Simulation summary

- rhombohedral HfVCN (R3m, No. 160): PET-MAD-S 1.6 (machine-learned potential) volume 10.4 Å³ per atom
- rhombohedral Ga7AlSb2As6 (R3, No. 146): PET-OMAD-S (machine-learned potential) volume 22.1 Å³ per atom
- trigonal WMoN2 (P-3m1, No. 164), -1.5% uniaxial strain along [0001]: PET-OMat-S (machine-learned potential) volume 10.1 Å³ per atom
- trigonal CdZn5S6 (P3m1, No. 156), at 1.5 GPa: PBEsol hole mass (harmonic mean over directions) 0.546 m_e
- trigonal Sn5Ge7 (P3, No. 143): PET-OMat-S (machine-learned potential) elastic constant C44 26.02 GPa
- MoSSe, atomically thin sheet, -2% biaxial strain in its plane: rSCAN electron affinity 4.02 eV
- Ga2AlSb3 (P3m1): GW (G0W0@LDA) calculated band gap 0.89 eV
- Ca4Mg7Zn (Amm2), -1% biaxial strain in the (001) plane: PBEsol longest distance from Zn to its first shell of neighbours 3.521 Å, strain normal to the (001) plane 0.594 %
- tetragonal barium peroxide, +3% uniaxial strain along [110], other dimensions held: PBEsol (remark: doubtful) hole mass (harmonic mean over directions) 2.918 m_e, energy relative to the unstrained cell 5.970 meV/atom
- WMoSe4, atomically thin sheet, +3% biaxial strain in its plane: PET-OMat-S (machine-learned potential) energy relative to the unstrained cell 22.28 meV/atom, mean in-plane stress, positive in tension 3.602 N/m
- hexagonal AlB5P6 (P-62m, No. 189), at 2 GPa: PBE+D3(BJ) lattice constant a 5.745 Å, lattice constant c 6.502 Å, density 2.385 g/cm³, mean distance to the nearest neighbour 1.888 Å
- orthorhombic SrPbGeO4 (P2_12_12_1, No. 19): PBE volume 16.3 Å³ per atom
- orthorhombic In3Ga (Cmmm, No. 65): r2SCAN lattice constant a 6.301 Å, lattice constant b 9.585 Å, lattice constant c 3.223 Å, density 7.067 g/cm³, mean distance to the nearest neighbour 3.150 Å, shortest distance from In to its first shell of neighbours 3.150 Å
- trigonal Hf2TiC3 (P-3m1, No. 164): PBEsol formation energy -0.96 eV per atom
- cubic Cu5Co3 (Im-3m, No. 229): WC density of states within about 0.2 eV of the Fermi level 1.023 states/eV per atom, spin polarisation near the Fermi level -67.97 %, largest spin moment on one atom 1.310 μB
- rhombohedral Y2PbSnO6 (R32, No. 155): MACE-MPA-0+D3(BJ) (machine-learned potential) volume 15.4 Å³ per atom
- Sn2CrWTe6, atomically thin sheet: PBEsol work function 4.54 eV
- spinel Sn3N4 (Fd-3m): PBEsol+D3 (remark: doubtful) hole mass (harmonic mean over directions) 0.788 m_e
- orthorhombic Hf3ZrO8 (Amm2, No. 38): PBEsol volume 11.0 Å³ per atom
- monoclinic Sc3AlO6 (Cm, No. 8), -0.8% uniaxial strain along [010]: PET-OMAD-S (machine-learned potential) energy relative to the unstrained cell 0.622 meV/atom, uniaxial stress, positive in tension -2.256 GPa
- monoclinic RbNaH2O2 (Pm, No. 6), -1% uniaxial strain along [001]: GW (G0W0@PBE) calculated smallest direct gap 5.266 eV
- tetragonal SrZnTaO4 (I4mm, No. 107): MACE-MPA-0 (machine-learned potential) volume 14.5 Å³ per atom
- rhombohedral Sr2Hg4CdIn (R-3m, No. 166): PET-MAD-S 1.6 (machine-learned potential) formation energy -0.44 eV per atom
- RuNiAl2 (P4/mmm): WC bulk modulus 197 GPa